Calculated properties

Q: What does r²SCAN give for TaRhIrCu (F-43m)?
A: The unscreened plasma frequency is 2.97 eV, the RMS Fermi velocity is 5.60 ×10⁵ m/s and the interconnect figure of merit ρλ is 34.2 ×10⁻¹⁶ Ω m².